| Crystal | Space group | System | Functional | Remark | Calculated widest gap near the Fermi level [eV] | Calculated gap between filled and empty levels [eV] |
|---|---|---|---|---|---|---|
| AlGa₃InN₅ | Imm2, no. 44 | neutral missing In atom, 50-atom cell | PBEsol | doubtful: the run may have ended in a false, metastable or unconverged electronic or spin state | 1.004 | 0.000 |
| MoN₂ | P6̄m2, no. 187 | Mo-site W, 1 in 12 | PBE0 | - | 1.782 | 1.782 |